Calculated properties

WC gives monoclinic AlGaO2 [Cc, monoclinic] (remark: doubtful: it includes the strain energy of another functional's geometry) an E_mix (ref. GaO and AlO, both Imm2) of -48.40 meV/atom.